Calculated properties

1. In4GaAl3As8 (space group I-4m2, #119): PET-MAD-S 1.6+D3(BJ) (machine-learned potential) bulk modulus 64 GPa
2. hexagonal Ni3In, under uniaxial strain of -0.8% in the [1-100] direction: PBEsol net moment 0.12 μB/atom
3. SrCa2S3 (space group P-3m1): HSE06 calculated band gap 3.40 eV
4. Sc6Si2TeSe3 (space group C2, #5): PET-MAD-S 1.6 (machine-learned potential) bulk modulus 69 GPa
5. La3Bi6SbAs2 (space group C2/m, #12), (010)-plane biaxial strain: -1%: PET-OMat-S (machine-learned potential) (remark: doubtful: it relaxed to a cell whose proportions differ from the given one's by over 8%; without LO-TO splitting) top optical phonon 136 cm-1
6. InSbTe4 (space group C2/m, #12): HISS+SOC density of states within about 0.2 eV of the Fermi level 0.463 states/eV per atom
7. La3Zn2Sn2 (space group Immm, #71): rev-vdW-DF2 density of states within about 0.4 eV of the Fermi level 0.878 states/eV per atom
8. TeSe2 (space group C2), -1.5% biaxial strain in the (010) plane: r2SCAN+D3(BJ) volume 28.5 Å³/atom
9. CoMn (space group P4/mmm, #123): r2SCAN lattice constant a 2.490 Å, lattice constant c 3.895 Å, density 7.829 g/cm³, mean distance to the nearest neighbour 2.490 Å
10. Hf3TaCN3 (space group Pm-3m, #221): PET-OMAD-S (machine-learned potential) energy of formation -1.53 eV/atom
11. Cs4K3RbTe4 (space group P-43m, #215): HSE06 (remark: doubtful: it includes the strain energy of another functional's geometry) energy of mixing from CsRbTe and CsKTe in the F-43m structure 0.402 meV/atom
12. Mg3PbSe4 (space group I-42m, #121): LDA (remark: doubtful: it includes the strain energy of another functional's geometry) energy of formation -0.95 eV/atom